Simulation summary

Ge5SnSiC5 [Pm] | PET-OMat-S (machine-learned potential) | formation energy: 0.66 eV per atom
hexagonal La2O3 [P-3m1], neutral La vacancy, 30-atom cell | GGA-PBEsol | mean outward shift of the defect site's first shell of neighbours: 0.330 Å | largest shift of a host atom: 0.901 Å
ZnMnCl4 [C2/m], freestanding sheet, number of layers: 2 | vdW-DF | ionization potential: 6.41 eV
FeCo [P-6m2], (11-20) facet, 7.4 Å thick | GGA-PBE (remark: doubtful) | surface energy: 3.39 J/m²
hexagonal zinc(II) selenide, substitutional Sb on the Se site, biaxial ε∥ = +2% on (0001), doping level 1/18 | GGA-PBEsol (remark: doubtful) | net spin moment of the cell: 0.245 μB | largest spin moment on one atom: 0.047 μB
TiZrHf2Sr4O12 [P4/m] | GGA-PBEsol (remark: doubtful) | hole mass (harmonic mean over directions): 2.158 m_e
Ag2LiBr3 [Cmmm], (010) facet, 8.4 Å thick | PET-OMat-S (machine-learned potential) | surface energy: 0.10 J/m²
WMoTe4 [Pmma], sheet, 2 layers | GGA-PBEsol | electron affinity: 3.83 eV
GaAlN2 [P3m1], (11-20) surface, 6.3 Å film | GGA-PBEsol | ionization potential: 5.91 eV
Hf3CN2 [I4/mmm], (001) surface, 20.7 Å film | PET-OMAD-S (machine-learned potential) | surface energy: 1.23 J/m²
cubic aluminium arsenide, (110) facet, 8.1 Å thick | HSE06@PBE | electron affinity: 3.94 eV [lab value: AlAs (zincblende, F-43m): electron affinity 3.5 eV (298 K)]
IrMnSi [Pnma] | LDA | net magnetic moment: 0.97 μB per atom
Al5Co2Rh3 [C2/m] | r²SCAN | calculated band gap: 0.00 eV
SnNi4Lu [F-43m], neutral vacant Sn site, 24-atom simulation cell | GGA-PBE | mean outward shift of the defect site's first shell of neighbours: -0.026 Å | largest shift of a host atom: 0.350 Å
Pb4Te3S [Pm-3m] | WC (remark: doubtful: it includes the strain energy of another functional's geometry) | energy of mixing from PbS and PbTe in the Fm-3m structure: 61.86 meV/atom
Al8Pd4Th [C2/m], substitutional Ag on the Pd site, 1-in-8 replacement | GGA-PBEsol | density of states within about 0.4 eV of the Fermi level: 0.331 states/eV per atom
tetragonal rutile stannic oxide, substitutional Cl on the O site, 1-in-16 replacement | GGA-PBEsol | calculated widest gap near the Fermi level: 0.379 eV | calculated gap between filled and empty levels: 0.000 eV [lab value: SnO2 (P42/mnm): band gap 3.6 eV (n-type)]
NiPdCo [P3m1], (11-20) facet, 3.9 Å thick | r²SCAN | density of states within about 0.2 eV of the Fermi level: 0.898 states/eV per atom | spin polarisation near the Fermi level: -66.25 % | largest spin moment on one atom: 2.182 μB
boron nitride [P-6m2], freestanding sheet, number of layers: 4 | HSE (remark: doubtful) | ionization potential: 6.68 eV
ZB gallium(III) arsenide, (110) facet, 12.2 Å thick | LDA | ionization potential: 5.12 eV [lab value: ionisation energy 5.47 eV ((110) face, 300 K, photoelectric threshold)]
BiSbSeTe2, sheet | HSE | calculated widest gap near the Fermi level: 1.210 eV | calculated gap between filled and empty levels: 1.210 eV
thallium indium sulfide-II [R-3m], (11-20) facet, 5.8 Å thick | GGA-PBEsol | ionization potential: 4.84 eV
ilmenite-type zinc metatitanate, (0001) facet, 18.4 Å thick | r²SCAN | surface energy: 0.73 J/m²
zinc blende boron monophosphide, (110) facet, 6.4 Å thick | GGA-PBEsol | ionization potential: 5.78 eV